First-principles data

Q: What does DFT (LDA) give for SnSiSSe3 (space group P2_1/m) (remark: doubtful)?
A: The mean electron effective mass is 0.37 electron masses.

Q: What does TPSS give for SrO6Br2 (space group C2/c) (remark: doubtful)?
A: The mean electron effective mass is 1.33 electron masses.

Q: What does DFT (r2SCAN) give for Sc2InAlN4 (space group P4mm)?
A: The mean electron effective mass is 0.31 electron masses.

Q: What does DFT (PBEsol) give for InGaZnO4 (space group R3m) (+4.5% shear strain between [11-20] and [1-100])?
A: The mean electron effective mass is 0.19 electron masses.
Experiment gives unstrained InGaZnO4 (amorphous) an electron mass of 0.34 m_e.